Relaxed structures from a DFT study of an adatom of Ti on free-standing monolayer WSe2 (2H) under 4% biaxial tension

They can include metastable forms and reference structures, such as a clean host or a free molecule. Learned potentials proposed many of the starting structures, and made any amorphous part.

A slab (Se72TiW36, charge -1, net moment 1 μB), relaxed in r2SCAN+rVV10:
109
Lattice="20.5869 0 0 -10.2934 17.8287 0 0 0 19" pbc="T T F"
Se 17.217 1.946 7.632
Se 6.863 1.989 7.641
Se 10.294 1.982 7.594
Se 13.742 1.971 7.584
Se 0.112 2.208 7.627
Se 12.018 4.948 7.593
Se 15.458 4.944 7.584
Se 1.768 5.03 7.644
Se 8.584 4.954 7.615
Se -1.705 5.057 7.571
Se 3.448 7.944 7.624
Se 6.873 7.919 7.629
Se 10.296 7.919 7.615
Se 13.725 7.924 7.594
Se -3.433 7.964 7.58
Se 0.015 7.961 7.605
Se -5.152 10.913 7.597
Se -1.722 10.916 7.591
Se 1.71 10.899 7.602
Se 5.138 10.872 7.624
Se 12.003 10.892 7.641
Se 3.407 13.837 7.605
Se 6.821 13.784 7.644
Se -3.459 13.884 7.624
Se -0.02 13.864 7.591
Se 8.438 16.63 7.627
Se -1.733 16.836 7.597
Se 1.68 16.821 7.58
Se 5.062 16.778 7.57
Se 3.452 1.961 7.729
Se 5.16 4.952 7.655
Se 8.585 10.885 7.655
Se -6.908 13.902 7.706
Se 10.322 13.86 7.729
Se -5.2 16.861 7.707
Se -8.838 16.989 8.088
W 19.869 0.415 9.187
W 8.6 2.976 9.235
W 12.025 2.961 9.204
W 15.461 2.96 9.205
W -1.669 3.139 9.218
W 10.309 5.935 9.226
W 13.743 5.936 9.204
W -3.433 5.994 9.2
W 0.008 6.007 9.24
W -5.145 8.928 9.209
W -1.718 8.944 9.212
W 1.721 8.941 9.235
W 12.017 8.894 9.234
W -3.431 11.888 9.223
W -0.009 11.892 9.217
W 3.411 11.869 9.235
W 1.689 14.845 9.212
W 5.096 14.82 9.24
W -1.717 14.857 9.224
W 6.739 17.705 9.217
W -0.01 17.822 9.209
W 3.387 17.806 9.2
W 6.9 0.001 9.255
W 5.182 2.986 9.296
W 1.838 3.125 9.316
W 6.885 5.947 9.252
W 3.457 5.999 9.27
W 5.153 8.912 9.25
W 8.586 8.894 9.252
W 6.827 11.836 9.269
W 10.3 11.849 9.296
W -6.843 11.854 9.255
W 8.506 14.675 9.315
W -5.134 14.851 9.292
W 3.495 0.03 9.416
W 12.016 14.788 9.416
Se 10.321 1.974 10.833
Se 13.741 1.971 10.816
Se 17.192 1.961 10.79
Se 12.036 4.937 10.827
Se 15.458 4.945 10.816
Se 13.745 7.904 10.833
Se -3.437 7.956 10.829
Se -1.718 10.906 10.841
Se -0.01 13.864 10.841
Se 1.686 16.829 10.829
Se 6.92 1.985 10.879
Se 8.61 4.95 10.858
Se 5.181 4.988 10.889
Se -1.744 5.072 10.857
Se 1.745 5.098 10.913
Se 6.874 7.918 10.873
Se 10.312 7.899 10.858
Se -0.007 7.978 10.851
Se 3.436 7.97 10.878
Se 8.565 10.849 10.889
Se 12.035 10.844 10.879
Se -5.122 10.873 10.852
Se 1.694 10.909 10.854
Se 5.11 10.87 10.878
Se -6.787 13.758 10.927
Se -3.401 13.85 10.865
Se 3.381 13.847 10.851
Se 6.751 13.769 10.913
Se -5.014 16.829 10.927
Se -1.683 16.83 10.853
Se 5.029 16.804 10.858
Se 3.5 2.047 10.963
Se 0.026 2.316 10.967
Se 10.271 13.776 10.963
Se 8.302 16.65 10.964
Se -8.101 16.564 11.301
Ti -10.159 17.751 11.43

A slab (Se72TiW36, charge -1, net moment 3 μB), relaxed in r2SCAN+rVV10:
109
Lattice="20.5869 0 0 -10.2934 17.8287 0 0 0 19" pbc="T T F"
Se 6.844 1.985 7.538
Se 10.273 1.988 7.485
Se 13.702 1.988 7.464
Se 17.138 1.994 7.476
Se 0.024 2.128 7.501
Se -1.724 5.016 7.471
Se 1.743 4.971 7.542
Se 8.563 4.958 7.511
Se 11.988 4.964 7.48
Se 15.423 4.969 7.464
Se -3.433 7.949 7.467
Se 0.016 7.936 7.492
Se 3.445 7.924 7.52
Se 6.865 7.922 7.526
Se 10.281 7.933 7.511
Se 13.708 7.938 7.485
Se -5.138 10.898 7.487
Se -1.704 10.898 7.481
Se 1.728 10.89 7.493
Se 5.155 10.884 7.52
Se 11.997 10.907 7.538
Se 3.431 13.849 7.494
Se 6.862 13.834 7.543
Se -3.429 13.866 7.514
Se 0.004 13.857 7.481
Se 8.475 16.743 7.511
Se -1.713 16.83 7.487
Se 1.695 16.828 7.466
Se 5.092 16.815 7.471
Se 3.426 1.917 7.641
Se 5.143 4.932 7.55
Se 8.592 10.907 7.552
Se -6.869 13.878 7.601
Se 10.346 13.898 7.64
Se -5.16 16.838 7.602
Se -8.683 16.896 7.916
W 13.685 0.001 9.083
W 20.205 0.233 9.124
W 8.58 2.977 9.129
W 11.998 2.978 9.092
W 15.416 2.986 9.082
W -1.75 3.059 9.091
W 6.864 5.945 9.147
W 10.288 5.946 9.119
W 13.714 5.95 9.092
W -3.453 5.979 9.084
W -0.007 5.975 9.123
W -5.143 8.915 9.097
W -1.712 8.922 9.099
W 1.721 8.924 9.123
W 5.15 8.914 9.143
W 8.577 8.91 9.148
W 12.005 8.909 9.129
W -6.826 11.837 9.147
W -3.411 11.87 9.113
W 0.01 11.881 9.105
W 3.427 11.877 9.123
W -1.692 14.849 9.113
W 5.12 14.848 9.124
W 1.712 14.852 9.099
W -3.371 17.823 9.146
W 0.003 17.825 9.097
W 6.773 17.819 9.09
W 1.734 3.034 9.197
W 5.157 2.97 9.195
W 3.441 5.966 9.158
W 6.847 11.866 9.16
W 10.3 11.875 9.196
W -5.096 14.828 9.188
W 8.537 14.797 9.2
W -8.505 14.769 9.333
W -6.755 17.805 9.332
Se 10.306 1.978 10.722
Se 13.709 1.988 10.701
Se 17.118 2.005 10.695
Se -1.762 5.019 10.72
Se 12.012 4.951 10.719
Se 15.426 4.963 10.702
Se -3.434 7.936 10.714
Se -0.008 7.948 10.735
Se 13.733 7.914 10.722
Se -5.103 10.853 10.741
Se -1.698 10.887 10.726
Se 1.711 10.899 10.739
Se 0.017 13.858 10.726
Se 3.408 13.863 10.734
Se -1.657 16.823 10.741
Se 1.706 16.836 10.714
Se 5.07 16.848 10.719
Se 6.904 1.979 10.773
Se -0.062 2.188 10.806
Se 1.712 5.03 10.779
Se 5.159 4.972 10.784
Se 8.59 4.953 10.751
Se 3.429 7.948 10.763
Se 6.864 7.922 10.765
Se 10.299 7.912 10.751
Se 5.125 10.885 10.764
Se 8.566 10.873 10.784
Se 12.032 10.858 10.774
Se -6.734 13.717 10.828
Se -3.363 13.828 10.758
Se 6.793 13.83 10.783
Se -4.955 16.803 10.826
Se 8.367 16.787 10.806
Se 3.448 2.017 10.853
Se 10.272 13.827 10.857
Se -7.963 16.482 11.265
Ti -10.004 17.655 11.536

A slab (Se72TiW36, charge -1, net moment 5 μB), relaxed in r2SCAN+rVV10:
109
Lattice="20.5869 0 0 -10.2934 17.8287 0 0 0 19" pbc="T T F"
Se 0.007 1.987 7.104
Se 3.435 1.985 7.101
Se 6.863 1.985 7.092
Se 10.29 1.985 7.088
Se 13.719 1.988 7.091
Se 17.152 1.995 7.094
Se -1.713 4.955 7.095
Se 1.718 4.956 7.095
Se 5.147 4.954 7.094
Se 8.576 4.953 7.091
Se 12.007 4.955 7.089
Se 15.44 4.959 7.088
Se -3.428 7.925 7.089
Se 0.001 7.925 7.091
Se 3.43 7.923 7.095
Se 6.862 7.921 7.099
Se 10.292 7.92 7.096
Se 13.729 7.921 7.089
Se -5.143 10.896 7.091
Se -1.714 10.895 7.088
Se 1.716 10.895 7.093
Se 5.147 10.89 7.103
Se 8.576 10.881 7.096
Se 12.016 10.885 7.096
Se -6.848 13.87 7.096
Se -3.425 13.868 7.089
Se -0.004 13.867 7.088
Se 3.419 13.867 7.092
Se 6.856 13.864 7.132
Se 10.31 13.859 7.132
Se -5.143 16.845 7.097
Se -1.717 16.843 7.089
Se 1.708 16.844 7.091
Se 8.579 16.849 7.132
Se -8.565 16.851 7.097
Se 5.128 16.851 7.083
W 0.038 0.015 8.728
W 3.437 0.005 8.721
W 6.868 0.006 8.709
W 10.288 0.006 8.706
W 13.716 0.007 8.71
W 17.108 0.022 8.709
W -1.716 2.979 8.715
W 1.721 2.982 8.717
W 5.152 2.976 8.712
W 8.578 2.974 8.708
W 12.003 2.977 8.706
W 15.434 2.983 8.707
W -3.431 5.947 8.707
W 0.001 5.948 8.711
W 3.433 5.944 8.712
W 6.863 5.939 8.712
W 10.293 5.939 8.709
W 13.724 5.943 8.706
W -5.142 8.913 8.706
W -1.714 8.916 8.707
W 1.714 8.914 8.71
W 5.143 8.907 8.715
W 8.578 8.909 8.719
W 12.017 8.903 8.709
W 6.87 11.848 8.727
W 10.291 11.836 8.72
W -6.854 11.884 8.712
W -3.426 11.886 8.706
W -0.002 11.886 8.707
W 3.426 11.886 8.714
W -8.535 14.887 8.72
W -5.132 14.86 8.71
W -1.714 14.861 8.705
W 1.704 14.86 8.706
W 5.106 14.891 8.709
W 8.587 14.854 8.73
Se 0.007 2.002 10.335
Se 3.44 1.991 10.332
Se 6.867 1.984 10.328
Se 10.291 1.984 10.324
Se 13.716 1.992 10.323
Se 17.144 2.001 10.327
Se -1.716 4.961 10.327
Se 1.717 4.962 10.33
Se 5.148 4.954 10.33
Se 8.579 4.95 10.327
Se 12.009 4.953 10.324
Se 15.438 4.96 10.324
Se -3.429 7.926 10.324
Se -0.002 7.927 10.327
Se 3.426 7.921 10.33
Se 6.859 7.914 10.331
Se 10.3 7.913 10.328
Se 13.732 7.918 10.325
Se -5.138 10.892 10.324
Se -1.714 10.895 10.324
Se 1.709 10.895 10.326
Se 5.134 10.882 10.333
Se 8.579 10.87 10.348
Se 12.028 10.872 10.329
Se 10.366 13.826 10.324
Se -6.831 13.865 10.33
Se -3.42 13.866 10.324
Se -0.006 13.868 10.324
Se 3.409 13.87 10.326
Se 6.824 13.862 10.32
Se -5.132 16.841 10.329
Se -1.714 16.841 10.324
Se 1.704 16.843 10.323
Se -8.554 16.852 10.349
Se 5.12 16.855 10.337
Se 8.564 16.876 10.319
Ti 8.643 14.821 11.917

A slab (Se72TiW36, charge -1, net moment 3 μB), relaxed in HSE06:
109
Lattice="20.5122 0 0 -10.2561 17.7641 0 0 0 19" pbc="T T F"
Se 6.813 1.975 7.542
Se 10.23 1.982 7.483
Se 13.645 1.983 7.461
Se 17.069 1.989 7.48
Se 0.009 2.13 7.506
Se 8.526 4.94 7.511
Se 11.939 4.949 7.478
Se -1.722 5.011 7.468
Se 1.731 4.957 7.543
Se 15.361 4.956 7.461
Se -3.421 7.925 7.463
Se 0.015 7.912 7.488
Se 3.432 7.895 7.519
Se 6.837 7.894 7.526
Se 10.24 7.908 7.511
Se 13.654 7.913 7.484
Se 1.722 10.85 7.49
Se 5.136 10.845 7.519
Se -5.115 10.856 7.485
Se -1.695 10.858 7.477
Se 11.952 10.874 7.542
Se -3.41 13.811 7.514
Se 0.006 13.804 7.477
Se 3.415 13.796 7.49
Se 6.832 13.786 7.544
Se 8.428 16.689 7.517
Se -1.702 16.765 7.485
Se 1.685 16.765 7.462
Se 5.061 16.751 7.468
Se 5.119 4.911 7.553
Se 8.562 10.873 7.554
Se -6.83 13.821 7.601
Se -5.128 16.767 7.601
Se 3.401 1.901 7.657
Se 10.311 13.861 7.656
Se -8.663 16.842 7.961
W 13.627 0 9.077
W 20.093 0.254 9.144
W 8.544 2.966 9.126
W 11.948 2.969 9.086
W 15.35 2.981 9.075
W -1.754 3.067 9.09
W 6.834 5.924 9.145
W 10.245 5.927 9.115
W 13.659 5.932 9.086
W -3.445 5.965 9.078
W -0.009 5.964 9.119
W -5.123 8.883 9.091
W -1.705 8.892 9.093
W 1.713 8.893 9.118
W 5.128 8.882 9.139
W 8.542 8.88 9.145
W 11.959 8.879 9.126
W -6.792 11.79 9.145
W -3.392 11.822 9.108
W 0.011 11.837 9.099
W 3.413 11.834 9.118
W -1.679 14.791 9.108
W 1.704 14.796 9.093
W 5.091 14.792 9.12
W -3.35 17.75 9.145
W 0.003 17.759 9.091
W 6.727 17.751 9.089
W 1.706 3.035 9.197
W 5.132 2.958 9.197
W 3.424 5.946 9.156
W 6.818 11.825 9.157
W 10.261 11.837 9.197
W -5.065 14.766 9.19
W 8.487 14.757 9.201
W -8.444 14.694 9.344
W -6.694 17.722 9.343
Se 10.266 1.971 10.714
Se 13.652 1.983 10.691
Se 17.044 2.003 10.683
Se 8.555 4.936 10.744
Se 11.964 4.935 10.71
Se 15.365 4.95 10.692
Se -1.763 5.018 10.714
Se -3.423 7.911 10.706
Se -0.009 7.926 10.729
Se 10.258 7.885 10.744
Se 13.682 7.887 10.714
Se -5.077 10.808 10.736
Se -1.688 10.846 10.719
Se 1.704 10.859 10.732
Se 0.02 13.804 10.719
Se 3.39 13.81 10.728
Se -1.642 16.757 10.735
Se 1.696 16.773 10.706
Se 5.034 16.784 10.714
Se 3.421 2.014 10.845
Se 6.877 1.968 10.768
Se -0.088 2.204 10.803
Se 1.699 5.022 10.774
Se 5.135 4.955 10.779
Se 3.414 7.921 10.756
Se 6.835 7.895 10.759
Se 5.103 10.846 10.758
Se 8.532 10.836 10.779
Se 11.991 10.821 10.768
Se -6.687 13.651 10.836
Se -3.339 13.77 10.752
Se 6.757 13.78 10.778
Se 10.224 13.785 10.85
Se -4.91 16.727 10.835
Se 8.305 16.738 10.803
Se -7.908 16.406 11.263
Ti -9.957 17.588 11.539

A slab (Se72TiW36, charge -1, net moment 1 μB), relaxed in HSE06:
109
Lattice="20.5122 0 0 -10.2561 17.7641 0 0 0 19" pbc="T T F"
Se -1.692 5.052 7.546
Se 17.17 1.93 7.626
Se 6.841 1.979 7.625
Se 10.262 1.97 7.578
Se 13.699 1.958 7.568
Se 0.109 2.198 7.614
Se 5.144 4.931 7.636
Se 8.558 4.931 7.597
Se 11.98 4.924 7.575
Se 15.408 4.919 7.565
Se 1.765 5.005 7.629
Se -3.417 7.936 7.561
Se 0.019 7.935 7.584
Se 3.437 7.913 7.603
Se 6.85 7.885 7.609
Se 10.263 7.883 7.595
Se 13.68 7.889 7.575
Se 5.121 10.829 7.603
Se 8.556 10.839 7.635
Se 11.964 10.845 7.621
Se -5.132 10.872 7.577
Se -1.715 10.877 7.572
Se 1.705 10.86 7.582
Se 6.803 13.732 7.627
Se -3.449 13.835 7.606
Se -0.019 13.813 7.574
Se 3.397 13.783 7.588
Se 8.416 16.57 7.624
Se 5.045 16.707 7.552
Se -1.726 16.774 7.582
Se 1.678 16.757 7.565
Se 3.442 1.951 7.716
Se -6.887 13.85 7.69
Se 10.289 13.799 7.709
Se -5.187 16.804 7.694
Se -8.834 16.939 8.103
W 6.874 -0.001 9.236
W 19.77 0.437 9.195
W 11.988 2.945 9.185
W 15.413 2.945 9.184
W 8.574 2.961 9.214
W -1.654 3.151 9.196
W 6.863 5.922 9.229
W 10.277 5.908 9.204
W 13.699 5.909 9.183
W -3.416 5.972 9.177
W 0.011 5.992 9.218
W 3.449 5.978 9.247
W -5.124 8.893 9.186
W -1.707 8.913 9.189
W 1.718 8.909 9.212
W 5.136 8.877 9.226
W 8.559 8.855 9.228
W 11.978 8.855 9.211
W -6.816 11.807 9.232
W -3.418 11.844 9.201
W -0.008 11.848 9.195
W 3.401 11.822 9.212
W 6.802 11.787 9.246
W -1.711 14.802 9.203
W 1.686 14.788 9.192
W 5.079 14.76 9.221
W 6.71 17.624 9.203
W 3.38 17.736 9.182
W -0.007 17.755 9.19
W 5.168 2.974 9.276
W 1.833 3.108 9.301
W 10.266 11.797 9.272
W 8.486 14.61 9.298
W -5.119 14.797 9.271
W 3.478 0.033 9.405
W 11.966 14.725 9.4
Se 17.152 1.946 10.756
Se 10.289 1.963 10.81
Se 13.699 1.96 10.794
Se 8.583 4.929 10.833
Se 11.999 4.915 10.802
Se 15.409 4.922 10.792
Se -1.733 5.069 10.837
Se -3.422 7.927 10.802
Se 6.852 7.886 10.845
Se 10.279 7.865 10.831
Se 13.701 7.871 10.807
Se -0.003 7.953 10.826
Se -5.102 10.831 10.827
Se -1.71 10.867 10.815
Se 1.69 10.868 10.829
Se -3.39 13.799 10.84
Se -0.009 13.812 10.817
Se 3.371 13.791 10.827
Se 5.009 16.732 10.842
Se -1.677 16.766 10.83
Se 1.682 16.764 10.806
Se 3.493 2.044 10.944
Se 6.9 1.975 10.856
Se 5.166 4.97 10.864
Se 1.743 5.081 10.887
Se 3.426 7.94 10.852
Se 5.093 10.826 10.852
Se 8.536 10.803 10.861
Se 11.996 10.797 10.852
Se -6.764 13.703 10.902
Se 6.732 13.711 10.888
Se 10.236 13.708 10.941
Se 8.275 16.579 10.946
Se -4.999 16.766 10.905
Se 0.02 2.328 10.955
Se -8.067 16.49 11.289
Ti -10.121 17.698 11.454

A slab (Se72TiW36, charge -2), relaxed in r2SCAN+rVV10:
109
Lattice="20.5869 0 0 -10.2934 17.8287 0 0 0 19" pbc="T T F"
Se 10.294 1.993 7.642
Se 8.582 4.961 7.63
Se 12.006 4.961 7.63
Se -3.416 7.909 7.614
Se 0.001 7.885 7.645
Se 3.417 7.909 7.614
Se 6.863 7.927 7.611
Se 10.294 7.94 7.608
Se 13.725 7.927 7.611
Se -5.107 10.87 7.595
Se -1.699 10.874 7.606
Se 1.7 10.874 7.607
Se 5.108 10.87 7.595
Se 8.576 10.924 7.604
Se 12.012 10.924 7.604
Se -6.753 13.819 7.58
Se 6.754 13.82 7.581
Se -3.386 13.855 7.62
Se 0.001 13.854 7.615
Se 3.387 13.855 7.621
Se 10.294 13.95 7.645
Se -5.034 16.838 7.646
Se -1.684 16.839 7.636
Se 1.686 16.839 7.636
Se 5.035 16.838 7.646
Se 3.43 2.012 7.738
Se 6.872 1.991 7.67
Se 13.716 1.991 7.671
Se 17.158 2.012 7.738
Se -1.707 4.891 7.727
Se 1.709 4.891 7.727
Se 5.152 4.953 7.658
Se 15.436 4.953 7.658
Se -8.303 16.821 7.656
Se 8.305 16.822 7.658
Se 0.001 1.657 8.128
W 6.878 5.962 9.249
W 10.294 5.965 9.239
W 13.71 5.962 9.249
W -5.131 8.908 9.224
W -1.714 8.912 9.24
W 1.715 8.912 9.24
W 5.132 8.908 9.224
W 8.575 8.938 9.218
W 12.013 8.938 9.218
W -6.805 11.862 9.213
W -3.402 11.862 9.226
W 0.001 11.871 9.232
W 3.403 11.862 9.226
W 6.806 11.863 9.214
W 10.294 11.927 9.222
W -8.397 14.795 9.224
W -1.686 14.845 9.247
W 1.687 14.845 9.247
W 8.399 14.795 9.225
W 10.295 16.97 9.211
W 3.671 0.036 9.322
W 10.294 0.006 9.261
W 16.916 0.037 9.323
W 5.176 2.996 9.307
W 8.595 2.99 9.264
W 11.992 2.99 9.264
W 15.411 2.997 9.307
W 0.001 5.949 9.311
W -3.446 5.977 9.272
W 3.447 5.977 9.272
W -5.079 14.836 9.251
W 5.08 14.836 9.252
W -3.363 17.814 9.28
W 3.364 17.814 9.281
W 1.785 3.007 9.431
W 18.803 3.007 9.431
Se 6.87 7.954 10.845
Se 10.294 7.961 10.838
Se 13.717 7.954 10.845
Se -5.118 10.872 10.843
Se 5.119 10.872 10.843
Se 8.573 10.923 10.825
Se 12.015 10.923 10.824
Se 10.294 13.917 10.807
Se 6.913 1.991 10.896
Se 10.294 1.994 10.883
Se 13.675 1.991 10.896
Se 5.18 5.001 10.89
Se 8.592 4.983 10.869
Se 11.996 4.983 10.869
Se 15.408 5.002 10.89
Se -1.773 5.063 10.942
Se 1.774 5.063 10.942
Se -3.437 7.955 10.869
Se 0.001 7.955 10.879
Se 3.438 7.955 10.869
Se -1.705 10.885 10.856
Se 1.706 10.885 10.856
Se -6.764 13.783 10.869
Se -3.383 13.83 10.86
Se 0 13.838 10.867
Se 3.384 13.83 10.86
Se 6.765 13.784 10.87
Se -8.255 16.696 10.949
Se 8.257 16.698 10.95
Se -4.989 16.787 10.93
Se -1.669 16.816 10.889
Se 1.67 16.816 10.889
Se 4.99 16.787 10.931
Se 3.531 2.004 10.974
Se 17.057 2.004 10.975
Se 0 2.5 11.305
Ti 0.002 0.11 11.42

A slab (Se72TiW36), relaxed in r2SCAN+rVV10:
109
Lattice="20.5869 0 0 -10.2934 17.8287 0 0 0 19" pbc="T T F"
Se 1.717 5.216 7.769
Se -4.917 16.706 7.769
Se 8.333 16.695 7.762
Se 3.423 1.975 7.901
Se 6.877 1.976 7.883
Se 10.301 1.983 7.875
Se 13.707 1.984 7.879
Se 17.122 1.977 7.879
Se 0.012 2.109 7.895
Se -1.729 4.997 7.888
Se 5.151 4.966 7.883
Se 8.581 4.953 7.883
Se 12.006 4.956 7.875
Se 15.433 4.959 7.883
Se -3.442 7.94 7.871
Se 6.869 7.927 7.874
Se 10.296 7.917 7.875
Se 13.72 7.919 7.877
Se -0.021 8.001 7.871
Se 3.449 7.99 7.877
Se -5.137 10.876 7.871
Se -1.706 10.9 7.869
Se 1.715 10.914 7.869
Se 5.133 10.893 7.866
Se 8.573 10.876 7.879
Se 12.012 10.883 7.883
Se -6.83 13.83 7.887
Se -3.374 13.808 7.872
Se 6.806 13.801 7.874
Se 10.274 13.837 7.879
Se 0.016 13.855 7.869
Se 3.413 13.855 7.873
Se -8.461 16.783 7.895
Se -1.649 16.82 7.877
Se 1.708 16.826 7.866
Se 5.064 16.82 7.874
W 10.324 -0.001 9.499
W 1.637 0.944 9.5
W 5.176 2.987 9.499
W 8.589 2.964 9.499
W 12.002 2.979 9.499
W 15.423 2.97 9.5
W 18.797 3.012 9.5
W 1.691 3.468 9.5
W 10.297 5.943 9.499
W 13.716 5.944 9.499
W -3.443 5.978 9.499
W 0.01 6.046 9.499
W 3.432 6.021 9.499
W 6.862 5.954 9.499
W -1.735 8.945 9.499
W 5.163 8.94 9.499
W 8.582 8.902 9.499
W 12.007 8.904 9.499
W 15.437 8.911 9.499
W 1.711 8.959 9.499
W 6.834 11.845 9.499
W -6.837 11.856 9.499
W -3.413 11.852 9.499
W 0.006 11.888 9.499
W 3.424 11.882 9.499
W 10.285 11.869 9.499
W -5.053 14.813 9.499
W -1.679 14.83 9.499
W 5.11 14.834 9.5
W 8.506 14.769 9.5
W 12.008 14.771 9.5
W 1.71 14.851 9.499
Ti 9.793 17.534 9.5
W -6.444 17.557 9.5
W -3.363 17.789 9.499
W 3.383 17.822 9.499
W 6.752 17.809 9.5
Se 3.423 1.976 11.099
Se 6.877 1.976 11.115
Se 10.301 1.983 11.124
Se 13.706 1.984 11.12
Se 17.122 1.977 11.121
Se 0.013 2.109 11.105
Se -1.729 4.997 11.112
Se 5.151 4.966 11.115
Se 8.581 4.953 11.115
Se 12.006 4.956 11.123
Se 15.433 4.959 11.116
Se -3.442 7.94 11.127
Se 6.869 7.927 11.124
Se 10.296 7.917 11.123
Se 13.72 7.919 11.121
Se -0.021 8.002 11.127
Se 3.449 7.99 11.121
Se -5.137 10.876 11.127
Se -1.706 10.9 11.13
Se 1.715 10.914 11.129
Se 5.133 10.893 11.132
Se 8.573 10.875 11.12
Se 12.012 10.882 11.116
Se -6.83 13.83 11.112
Se -3.374 13.808 11.127
Se 6.806 13.801 11.125
Se 10.274 13.836 11.121
Se 0.016 13.855 11.129
Se 3.413 13.855 11.125
Se -8.461 16.783 11.105
Se -1.649 16.82 11.121
Se 1.707 16.826 11.132
Se 5.063 16.82 11.125
Se 1.717 5.217 11.23
Se -4.917 16.706 11.23
Se 8.333 16.695 11.238

A slab (Se72TiW36), relaxed in HSE06:
109
Lattice="20.5122 0 0 -10.2561 17.7641 0 0 0 19" pbc="T T F"
Se 1.706 5.202 7.775
Se -4.893 16.638 7.774
Se 8.293 16.631 7.763
Se 3.4 1.961 7.91
Se 6.849 1.966 7.886
Se 10.259 1.973 7.877
Se 13.649 1.974 7.882
Se 17.049 1.968 7.881
Se 0.009 2.103 7.903
Se 5.128 4.946 7.886
Se 8.545 4.932 7.886
Se 11.957 4.936 7.877
Se 15.371 4.941 7.885
Se -1.729 4.977 7.891
Se -3.434 7.91 7.873
Se 6.839 7.897 7.878
Se 10.254 7.886 7.877
Se 13.665 7.889 7.88
Se -0.025 7.973 7.873
Se 3.433 7.961 7.879
Se -5.121 10.833 7.873
Se 8.536 10.833 7.882
Se 11.965 10.841 7.886
Se -1.702 10.858 7.871
Se 1.706 10.873 7.871
Se 5.11 10.852 7.868
Se 6.777 13.749 7.876
Se -6.807 13.777 7.891
Se -3.361 13.753 7.873
Se 0.015 13.802 7.871
Se 3.399 13.803 7.876
Se 10.231 13.782 7.881
Se -8.421 16.717 7.901
Se -1.642 16.754 7.879
Se 1.698 16.762 7.868
Se 5.039 16.757 7.876
W 1.619 0.932 9.5
W 8.553 2.949 9.498
W 5.154 2.974 9.498
W 11.952 2.968 9.498
W 15.359 2.958 9.498
W 18.717 2.998 9.499
W 1.681 3.452 9.499
W 6.832 5.93 9.498
W 10.255 5.92 9.498
W 13.66 5.92 9.498
W -3.436 5.956 9.498
W 0.005 6.027 9.499
W 3.417 6.001 9.499
W -1.732 8.912 9.498
W 1.701 8.926 9.499
W 5.139 8.907 9.498
W 8.547 8.866 9.498
W 11.958 8.869 9.498
W 15.377 8.877 9.498
W -6.814 11.809 9.498
W -3.402 11.806 9.498
W 0.004 11.843 9.499
W 3.408 11.837 9.499
W 6.803 11.8 9.499
W 10.242 11.823 9.498
W 8.471 14.709 9.499
W 11.958 14.71 9.499
W -5.03 14.753 9.499
W -1.673 14.772 9.498
W 1.701 14.795 9.499
W 5.088 14.779 9.499
W -6.421 17.492 9.499
Ti 9.742 17.465 9.501
W -3.347 17.72 9.498
W 6.716 17.744 9.499
W 0.029 17.76 9.498
W 3.365 17.754 9.499
Se 3.401 1.961 11.088
Se 6.849 1.966 11.111
Se 10.259 1.973 11.119
Se 13.649 1.975 11.115
Se 17.048 1.969 11.117
Se 0.008 2.105 11.095
Se 5.128 4.946 11.111
Se 8.545 4.932 11.11
Se 11.957 4.936 11.119
Se 15.371 4.941 11.111
Se -1.729 4.978 11.106
Se -3.434 7.91 11.123
Se 6.839 7.896 11.119
Se 10.254 7.886 11.119
Se 13.665 7.889 11.116
Se -0.025 7.973 11.124
Se 3.433 7.961 11.118
Se -5.121 10.833 11.123
Se 8.536 10.833 11.115
Se 11.965 10.84 11.111
Se -1.702 10.858 11.125
Se 1.705 10.873 11.126
Se 5.11 10.851 11.129
Se 6.777 13.748 11.122
Se -6.807 13.776 11.105
Se -3.361 13.753 11.124
Se 0.015 13.802 11.126
Se 3.398 13.803 11.122
Se 10.231 13.781 11.117
Se -8.419 16.716 11.097
Se -1.642 16.754 11.118
Se 1.698 16.762 11.129
Se 5.038 16.757 11.122
Se 1.706 5.203 11.223
Se -4.893 16.638 11.223
Se 8.291 16.63 11.237
